| formula | theory | remark | energy relative to the R3m structure [meV/atom] |
|---|---|---|---|
| 4H-SiC | PBEsol+D3(BJ) | doubtful: it includes the strain energy of another functional's geometry | -1.02 |